- Ca3Na2Br8 (C2/m): r2SCAN + SOC valence spin splitting 0.00 meV, valence spin splitting coefficient α 0.00 eV Å, conduction spin splitting 0.00 meV, conduction spin splitting coefficient α 0.00 eV Å
- La3Ir2Ge7 (Cmmm): r2SCAN mean Bader charge (La) 1.52 e, mean Bader charge (Ir) -1.27 e, mean Bader charge (Ge) -0.29 e
- Ti2HfSi (Cmcm): r2SCAN mean Bader charge (Hf) 0.72 e, mean Bader charge (Ti) 0.74 e, mean Bader charge (Si) -2.20 e
- KNaMg2Sb2 (P4mm): r2SCAN+rVV10 mean Bader charge (K) 0.74 e, mean Bader charge (Na) 0.84 e, mean Bader charge (Mg) 1.54 e, mean Bader charge (Sb) -2.33 e
- Sn6Pd2Co (P2_1/c): r2SCAN net magnetic moment 0.00 μB per atom
- Pt2K3O6 (R-3): r2SCAN calculated band gap 0.00 eV
- IrLu2Li (Fm-3m): r2SCAN unscreened plasma energy of free electrons 4.37 eV, lowest plasmon 11.81 eV, sunlight absorbed by an opaque piece 51 %, daylight through a 10 nm film 42 %, mean interband ε2 from 800 to 2500 nm 20
- FeSc2GeSi (C2/m): r2SCAN states at the Fermi level 0.35 per eV per atom
- KRb4Cs3F8 (R-3m): r2SCAN volume 23.8 Å³ per atom
- NiCuSe3 (C2/m): r2SCAN unscreened plasma energy of free electrons 2.94 eV, least unscreened plasma energy over polarisations 2.00 eV, lowest plasmon 20.00 eV, plasmonic quality −ε1/ε2 at 633 nm 0.32, sunlight absorbed by an opaque piece 40 %, daylight through a 10 nm film 26 %
- AgGe2SiP4 (Fmm2): r2SCAN formation energy -0.02 eV per atom
- BiZnCa2Sb (Cmc2_1): r2SCAN+rVV10 formation energy -0.88 eV per atom